Computed values

hexagonal Zn4AuZr (P6/mmm), +0.8% biaxial strain in the (11-20) plane
functional: DFT (r2SCAN)
a-axis lattice constant: 4.314 Å
c: 6.049 Å
D_calc: 9.430 g cm⁻³
average nearest-neighbour interatomic distance: 2.617 Å
distance from zirconium to the closest atom in its first coordination shell: 2.916 Å
distance from Zr to its farthest first-shell neighbor: 3.024 Å